1. Mg3CdTe4 [P-43m], B in an interstitial position, atomically ordered alloy, each species in equilibrium with its pure elemental phase: r2SCAN+rVV10 with HSE06 band edges (remark: a lower state may be missing; not checked against measurements) formation energy with Fermi level in mid gap 4.29 eV, most stable charge with Fermi level in mid gap 1 e